First-principles data

Compound	Case	Functional	Result
first transition state in the aqueous cleavage of the Ga-N bond of Ga(NH2)2(NH3)-NHGa(NH2)2(NH3) (a cluster model of GaN) by H2O2 (keeping its O-O bond)	3 further explicit waters, etchant at 1 mol/L, a path on which the metal first binds the new group; at this point: Ga-O forms	B3LYP-D4/C-PCM	Ga-N distance (bond to the leaving group) 2.002 Å; magnitude of the imaginary frequency 105 cm-1; Ga-O distance (forming bond) 2.725 Å; angle between the forming bond and the bond to the leaving group 78 degrees
Ga(CH3)3 + (CH3)2NNH2 → Ga(CH3N(CH3)NH)(CH3)2 + CH4 (protonolysis, gas phase)	-	ωB97X-D3(BJ)	Ga-N distance (new bond in the first product) 1.83 Å; Ga-N Mayer bond order (new bond in the first product) 1.11; Hirshfeld charge on the Ga in the first product 0.51 e; H-C distance (new bond in the second product) 1.10 Å; H-C Mayer bond order (new bond in the second product) 1.00